Within r²SCAN, NaZn3Ga2 (P6/mmm) is found to have a net spin moment of 0.00 Bohr magnetons per atom.
Ni3P3O11 (P2_1/c, monoclinic) was studied in r2SCAN+U, where its largest site-resolved magnetic moment equals 1.73 μ_B, its saturation magnetic polarisation J_s equals 0.00 T and its E(lowest non-FM order) − E(FM) equals -5 meV per magnetic atom.
Within Boltzmann equation in r2SCAN, with Ga's mass set to 114.8, GaGd3O6 (R-3, rhombohedral) (temperature: 300, mass of: Ga, mass: 114.8) is found to have a r²SCAN BTE mode-averaged phonon linewidth normalized by frequency at 300 K with mass substitution on one element of 2.90 %, an off-diagonal share of the phonon thermal conductivity at 300 K from r2SCAN Boltzmann transport with one atomic species assigned a different mass of 9.00 %, a four-phonon scattering fraction for heat-carrying modes at 300 K from the Boltzmann transport equation with r2SCAN and an altered atomic mass for one element of 4.0 % and a mean free path Λ_50 at which the normalized cumulative κ_lat reaches 0.5 (r²SCAN BTE, one element's mass modified, T = 300 K) of 60.5 nm.
Within r2SCAN+rVV10, the In4SbTe3(110) surface (Pm-3m, cubic) is found to have a surface energy per unit area of 0.54 J/m².
Fe5GaAl4 (P4/mmm) was studied in r²SCAN, where its V/N equals 12.8 Å³/atom.
the Ir5Mn3(110) surface (Cmmm, orthorhombic) was studied in r²SCAN, where its surface energy per unit area equals 2.57 J/m².
Within r²SCAN, Au2Tm (I4/mmm, tetragonal) is found to have a density of 15.58 g/cm^3, a decomposition energy (negative if stable) of -82 meV/atom and a density of states at the Fermi energy of 0.32 per eV per atom.
HfNaCsTe3 (C2/c, monoclinic) was studied in HSE, where its computed electronic band gap equals 1.75 eV.
Within r2SCAN+U, Tm2CuO4 (P21/c) (remark: 4f moments left out) is found to have a net spin moment of 0.00 Bohr magnetons per atom.
wurtzite gallium phosphide (P6_3mc, hexagonal) was studied in Boltzmann equation in r2SCAN, where its coherence fraction κ_C/(κ_P + κ_C) at 300 K from r2SCAN BTE calculations equals 0.04 %, its κ_L anisotropy (max/min) at 300 K from the r²SCAN phonon BTE equals 1.07, its lattice contribution to the thermal conductivity along the least conducting axis at 300 K, calculated by solving the BTE with the r²SCAN functional equals 103.86 W/m-K, its average frequency-normalised phonon linewidth at 300 K (Boltzmann transport, r2SCAN) equals 0.58 % and its κ_l,avg at T = 300 K (r²SCAN) equals 108.7 W/m-K. Measurements on GaP (F-43m) find a thermal conductivity of 110 W/(m K) (298 K, undoped).
Ga4CdAs4Se (R3m, rhombohedral) was studied in HSE, where its V/N equals 24.0 Å³/atom.
Ga2Zr4S (Pbam, orthorhombic) was studied in r²SCAN, where its V/N equals 20.8 Å³/atom.
Within a photodiode's simulation (drift-diffusion, with HSE06's gap and carriers and r2SCAN+rVV10's spectrum), orthorhombic dicalcium silicide is found to have a photodiode f_3dB of 9.85 GHz, a product of 3 dB bandwidth and QE of 9.82 GHz, a photodiode saturation current density of 1371.5 A/cm² and a QE (λ = 850 nm) of 100 %.
CuTlF6 (R-3, rhombohedral) was studied in r2SCAN+U, where its formation enthalpy equals -1.79 eV/atom.
Within r²SCAN, ZnGeTeO6 (P312, trigonal) is found to have a rigidity modulus of 67 GPa and a Young's modulus of 175 GPa.
Within r2SCAN+rVV10, the In3AsSe3(511) surface (Cm, monoclinic) is found to have a surface energy per unit area of 0.59 J/m².